DFT results

With rev-vdW-DF2, we obtain for the (001) face of AuSn₂ (I4/mmm) (6.5 Å film) an E_vac − EF of 4.4 eV.

Calculations on the (010) surface of CoNiCuAl3 (Amm2) (8.2 Å film) with DFT (r2SCAN) yield an E_vac − EF of 4.8 eV.